DFT results

Ba$_{4}$HfO$_{6}$ (R$\bar{3}$c, #167), La substituting for Ba (La$_{Ba}$) (6-fold site), on 1 of 16 sublattice sites
functional: OFR2
remark: doubtful
net spin moment of the cell: 0.924 μB

PtSeTe (P3m1, #156)
functional: rVV10
density of states within about 0.4 eV of the Fermi level: 0.386 states/eV per atom